Calculated properties

Within DFT (PBEsol), the (010) surface of Cd3ZnS3Te (Cm) (8.3 Å film) is found to have an ionization energy of 5.82 eV. Within HSE06 hybrid DFT, the (10-10) face of KYTe2 (potassium yttrium telluride) (#166) (7.7 Å slab) is found to have an ionization energy of 4.87 eV.